Simulation summary

GaN capped with Si3N4 on its polar surfaces, N atom (bonded to 1 H at 1.02 Å and 3 Ga at 1.93 to 1.95 Å; bonded to the added H; 0.9 Å into the GaN from the interface at the N face (000-1) of GaN) at interstitial H (charge +1; 0.2 Å into the amorphous Si3N4 from the interface at the N face (000-1) of GaN) in a stack
functional: HSE06
remark: one small model of the interface
q_IAO(N) in the ground state: -0.83 e

gas-phase dissociative ionization e⁻ + MgCp(NCO) → Mg(NCO)⁺ + Cp + 2 e⁻
functional: CCSD(T)//ωB97X-D3(BJ)
remark: not checked against measurements
thermodynamic threshold (T = 0 K): 11.46 eV

monoclinic ZrO2, N_O, O site surrounded by 3 Zr atoms averaging 2.09 Å away, m_tot(q = +3) = 0 μB, m_tot(q = +2) = 1 μB, q = +2 not in its ground-state configuration
functional: HSE06 + one-dimensional multiphonon theory
remark: one charge is never the lowest (negative U); the spin is unsure; a lower electronic state was found; the carrier changes its orbital on the way; one vibration describes it poorly; the host also self-traps holes; the repulsion is overstated; such values missed their lab check badly, and real capture can be far faster
σp (direct multiphonon, 300 K, q = +2): 5.1e-20 cm²
σp (direct multiphonon, 150 K, q = +2): 1.4e-21 cm²
σp (direct multiphonon, 450 K, q = +2): 3e-19 cm²
Cp (300 K, direct multiphonon capture, defect charge q = +2 before capture): 3.3e-13 cm³/s
apparent activation energy Eσ for hole capture at charge +2, from the cross-section near 300 K: 0.12 eV

WCl5 adsorbed on bare wurtzite-phase ZnO(10-10), coverage 0.75 × 10¹⁴ cm⁻², molecular state
functional: r²SCAN+rVV10
remark: a bond of the surface opens
adsorbate net charge from Bader analysis: -0.26 e
VL shift upon adsorption: 0.65 eV
magnitude of the net Hirshfeld spin moment on the adsorbate: 0.89 Bohr magnetons

tetragonal MoSi2 [I4/mmm, tetragonal], substrate-free layer, 2.94 nm thick, parallel to the (110) plane, 13-atomic-layer slab, ordered N adsorption on the top side at a coverage of 5.6 × 10¹⁴ atoms/cm²
functional: r2SCAN
remark: this method missed its lab check on elements' work functions
work function Φ averaged over both faces: 4.50 eV

GaN, Pd_Ga, charge -1, spin 1, about Cs symmetry, nucleus: Ga with 4 N at 1.91 to 1.97 Å, 3.2 Å from the atom with the most spin, mean of 2 alike
functional: DD-PBE0 on HSE06 geometries
remark: the isotropic part lacks core polarization
isotropic hf interaction constant a of ⁶⁹Ga: -13.8 MHz
anisotropic part (A∥ − a_iso)/2 of the ⁶⁹Ga hyperfine interaction: -0.59 MHz

rutile SnO2 [P42/mnm], Ni on Sn's site, charge -1, spin 3/2, about D2h symmetry, nucleus: Sn with 6 O at 2.06 to 2.07 Å, 5.74 Å from the atom with the most spin, mean of 8 alike
functional: HSE06
remark: the ground state is unsure; the isotropic part lacks core polarization
smallest-magnitude principal value of the ¹¹⁹Sn hyperfine tensor: 1.56 MHz
intermediate-magnitude principal value of the ¹¹⁹Sn hyperfine tensor: 1.94 MHz
principal ¹¹⁹Sn hyperfine coupling constant of largest magnitude: 2.07 MHz

α-cristobalite SiO2(101) slab with 4.9 single Si–OH groups per square nanometer of surface, reaction O-GaMe2* + iPrOH → O-GaMe(OiPr)* + CH4 (co-reactant's ligand exchange; following O-H* + GaMe3 → O-GaMe2* + CH4; the grafted Ga is bonded to one O and one OH of the surface), cell area 1.63 nm²
functional: r²SCAN+rVV10
saddle-point distance R(Ga···O) of the bond formed in the reaction: 1.98 Å
saddle-point distance R(H···O) of the bond formed in the reaction: 1.32 Å
saddle-point distance R(H···C) of the bond formed in the reaction: 1.35 Å
transition-state O-H bond length, shorter of the two bonds broken: 1.11 Å
interatomic O-H distance at the TS for the longer of two bonds that break: 1.32 Å
TS bond length of the scissile Ga-C bond: 2.10 Å